DFT results

formula  space group  method  result
La2MnCuN  P4/mmm  r²SCAN  largest magnetic moment from the spin density integrated over an atomic sphere 2.81 μB
MgTa₅C₆  #12  r²SCAN  spectral position of the reflectivity minimum 400 nm; dip reflectance 32 %
HfZr2Sb3  Cmcm  r²SCAN  elastic stiffness C11 121 GPa; elastic stiffness C12 57.9 GPa; elastic stiffness C13 86.7 GPa; elastic stiffness C22 211 GPa; elastic stiffness C23 37.7 GPa; elastic stiffness C33 209 GPa
LaCoSi₂  #166  r²SCAN  ε′(633 nm) 5.9; imaginary permittivity ε″ at 633 nm 12